Computed values

| Compound | Functional | Remark | ion-clamped inverse interfacial capacitance Ci⁻¹ [m²/F] | Clamped-ion EOT penalty [Å] |
|---|---|---|---|---|
| P21 HfZrO4(001) on Fm-3m Ni(100) | r2SCAN+rVV10 | an idealized interface; this method failed its lab check | -0.3 | -0.1 |
| trigonal Mg(OH)₂ (0001)/cubic Pd (111) interface | r2SCAN+rVV10 | an idealized interface; this method failed its lab check | -0.4 | -0.1 |
| SiO₂ (100) [I4̄2d]/hexagonal WC (112̄0) interface | r2SCAN+rVV10 | an idealized interface; this method failed its lab check | -1.8 | -0.6 |
| P4/nmm LaOCl(001) on I41/amd Mo2N(001) | r2SCAN+rVV10 | carriers leaked into the film; an idealized interface; this method failed its lab check | -1.7 | -0.6 |
| Fd-3m ZnGa2O4(110) on Fm-3m Ni(110) | r2SCAN+rVV10 | an idealized interface; this method failed its lab check | -1.8 | -0.6 |
| rhombohedral LiTaO₃ (112̄0)/cubic TiN (100) interface | r2SCAN+rVV10 | an idealized interface; this method failed its lab check | -1.6 | -0.6 |
| Pnma SrZrO3(001) on monolayer WSe2 | r2SCAN+rVV10 | an idealized interface; this method failed its lab check | 8.5 | 2.9 |
| orthorhombic ZrO₂ (210)/cubic Al (111) interface | r2SCAN+rVV10 | an idealized interface; this method failed its lab check | 0.4 | 0.1 |
| cubic La₂O₃ (110)/cubic Mo (110) interface | r2SCAN+rVV10 | an idealized interface; this method failed its lab check | -2.5 | -0.9 |
| monoclinic HfZrO₄ (102)/cubic Ag (111) interface | r2SCAN+rVV10 | an idealized interface; this method failed its lab check | 2.3 | 0.8 |
| orthorhombic YAlO₃ (001)/cubic Ir (110) interface | r2SCAN+rVV10 | an idealized interface; this method failed its lab check | -0.5 | -0.2 |
| orthorhombic LaLuO₃ (001)/cubic Ni (110) interface | r2SCAN+rVV10 | an idealized interface; this method failed its lab check | -0.9 | -0.3 |
| cubic SrF₂ (110)/tetragonal TiAl (110) interface | r2SCAN+rVV10 | an idealized interface; this method failed its lab check | 0.2 | 0.1 |
| orthorhombic LaLuO₃ (100)/cubic FeCo (110) interface | r2SCAN+rVV10 | an idealized interface; this method failed its lab check | -0.3 | -0.1 |
| rhombohedral Ga₂O₃ (0001)/tetragonal TiAl (101) interface | r2SCAN+rVV10 | carriers leaked into the film; an idealized interface; this method failed its lab check | -0.6 | -0.2 |
| orthorhombic Si₂CN₄ (100)/cubic NiAl (110) interface | r2SCAN+rVV10 | an idealized interface; this method failed its lab check | -1.9 | -0.7 |
| cubic MgAl₂O₄ (100)/cubic RuAl (100) interface | r2SCAN+rVV10 | an idealized interface; this method failed its lab check | 0.1 | 0.0 |
| tetragonal LaOCl (001)/ML InSe interface | r2SCAN+rVV10 | an idealized interface; this method failed its lab check | 13.1 | 4.5 |
| cubic LaAlO₃ (110) (distorted by relaxation)/cubic Cu (111) interface | r2SCAN+rVV10 | an idealized interface; this method failed its lab check | 0.0 | 0.0 |
| rhombohedral Al₂O₃ (011̄2)/tetragonal MoO₂ (001) interface | r2SCAN+rVV10 | an idealized interface; this method failed its lab check | 2.7 | 0.9 |
| Fm-3m SrF2(111) on graphene | r2SCAN+rVV10 | an idealized interface; this method failed its lab check | 9.7 | 3.4 |
| monoclinic Al₂O₃ (100)/cubic Ag (100) interface | r2SCAN+rVV10 | an idealized interface; this method failed its lab check | 2.2 | 0.7 |
| epitaxial BaTiO₃/Si (100) interface, with 4 added O atoms | r2SCAN+rVV10 | an idealized interface; not checked against measurements | 10.9 | 3.8 |
| orthorhombic CaZrO₃ (010)/cubic Fe (100) interface | r2SCAN+rVV10 | an idealized interface; this method failed its lab check | -2.4 | -0.8 |
| trigonal GeO₂ (101̄0)/cubic Nb (110) interface | r2SCAN+rVV10 | an idealized interface; this method failed its lab check | -3.4 | -1.2 |
| Fm-3m BaF2(111) on P-6m2 WN(0001) | r2SCAN+rVV10 | an idealized interface; this method failed its lab check | -1.9 | -0.7 |
| cubic BaZrO₃ (100)/cubic TiC (100) interface | r2SCAN+rVV10 | an idealized interface; this method failed its lab check | 0.2 | 0.1 |
| cubic CaF₂ (111)/hexagonal WN (0001) interface | r2SCAN+rVV10 | an idealized interface; this method failed its lab check | 0.3 | 0.1 |
| Pbam PbZrO3(001), distorted by relaxation, on Pm-3m RuAl(100) | r2SCAN+rVV10 | an idealized interface; this method failed its lab check | -0.9 | -0.3 |
| Fd-3m C(111) on Fm-3m Al(111) | r2SCAN+rVV10 | an idealized interface; this method failed its lab check | -2.5 | -0.9 |
| hexagonal AlN (112̄0)/cubic Pt (111) interface | r2SCAN+rVV10 | an idealized interface; this method failed its lab check | -1.4 | -0.5 |
| Fm-3m MgO(100) on P63/mmc Ru(10-10) | r2SCAN+rVV10 | an idealized interface; this method failed its lab check | -0.9 | -0.3 |